Calculated properties

When 2H-CuScO2 (space group P63/mmc) is calculated with MACE-MPA-0 (machine-learned potential), the heat of formation is -2.51 eV/atom.
We ran DFT-LDA on tetragonal barium titanate (+3% equibiaxial strain in (100), other strain components zero) and found that its strain energy is 22.95 meV per atom and its mean in-plane stress (negative in compression) is 8.941 GPa.
We ran GGA-PBE on Ga2SiO5 (space group Pnma) (-2% biaxial strain in the (010) plane) and found that its calculated bandgap is 3.33 eV.
We ran HSE06+D3(BJ) on ZnCd3Se4 (space group P-43m) and found that its calculated bandgap is 1.60 eV.
When LiBiSe3 (space group R-3c) is calculated with GGA-PBEsol, the heat of formation is -0.24 eV/atom.
When Ti4S5Se3 (space group P3m1) (P3m1 order with 15% unlike pairs) is calculated with rev-vdW-DF2, the near-Fermi-level density of states (DOS, window half-width ≈ 0.4 eV) is 0.413 states/eV per atom.
We ran DFT-LDA on Ni4Al2BiSb (space group Pm) (+0.5% strain applied along the [001] axis) and found that its near-Fermi-level density of states (DOS, window half-width ≈ 0.2 eV) is 0.406 states/eV per atom, its strain energy is 0.138 meV per atom and its uniaxial stress (+ tensile, − compressive) is 0.553 GPa.
We ran GGA-PBEsol on Ag4CuAuIn2 (space group Pmm2) and found that its near-Fermi-level density of states (DOS, window half-width ≈ 0.2 eV) is 0.319 states/eV per atom.